{"compound": "Zn at the Σ5 (001) twist grain boundary in fcc Ir", "system": "substituting for Ir, 1.35 solute atoms per nm²", "method": "LAK + Landauer transport", "remark": "the same calculation in r2SCAN missed its lab check on pure metals' clean boundaries; may not be converged", "additional specific resistance due to the solute [fΩ m²]": 0.099, "Sharvin-corrected specific resistance [fΩ m²]": 0.722, "mean electron reflectance [%]": 59.0, "Landauer G/A [×10¹⁵ S/m²]": 0.8170}